{"compound": "rhombohedral Sb2In2Se3Te3", "space_group": "No. 160", "method": "MACE-MPA-0+D3(BJ) (machine-learned potential)", "remark": "without LO-TO splitting", "ω_max(Γ) [cm⁻¹]": 188}
{"compound": "rhombohedral Mg2Zn2S3Te", "space_group": "No. 160", "method": "PBEsol", "ΔHf [eV atom⁻¹]": -0.88}
{"compound": "orthorhombic TaCoSe5", "space_group": "No. 63", "method": "r2SCAN+rVV10", "volume per atom [Å^3/atom]": 20.8}
{"compound": "In2Si2O7", "space_group": "P21/m", "method": "TPSSh", "calculated energy band gap [eV]": 3.51}
{"compound": "monoclinic Ba2SrCdTe4", "space_group": "No. 10", "method": "PET-OMat-S (machine-learned potential)", "G_VRH [GPa]": 12.15, "Hill Young's modulus EH [GPa]": 32.18, "Poisson's ratio from the Hill-averaged bulk and shear moduli": 0.324, "longitudinal wave velocity of the polycrystalline aggregate [km/s]": 2.981, "polycrystalline shear wave velocity [km/s]": 1.522, "Debye temperature derived from elastic moduli [K]": 149.7}
{"compound": "MgGe2O5", "space_group": "P-1", "method": "r2SCAN", "volume per atom [Å^3/atom]": 10.1}
{"compound": "MnFePtNi", "space_group": "Imm2", "method": "MACE-MPA-0 (machine-learned potential)", "B0 [GPa]": 177}
{"compound": "InSe3", "space_group": "Cmcm", "method": "rev-vdW-DF2", "ΔHf [eV atom⁻¹]": -0.12}
{"compound": "trigonal MgCdZn2Te4", "space_group": "No. 156", "method": "HSE06", "calculated lowest direct bandgap [eV]": 2.006, "harmonic average of the effective mass of holes over crystal directions [mₑ]": 0.322}
{"compound": "hexagonal Y3Co2In4", "space_group": "No. 174", "method": "rMS-RPBEl", "DOS within ~0.2 eV of EF [states/eV per atom]": 0.776}
{"compound": "orthorhombic Cu2BiScSe4", "space_group": "No. 38", "method": "WC", "ΔHf [eV atom⁻¹]": -0.52}
{"compound": "hexagonal Hf2Zr2Al3", "space_group": "No. 191", "method": "MACE-MPA-0 (machine-learned potential)", "volume per atom [Å^3/atom]": 19.4}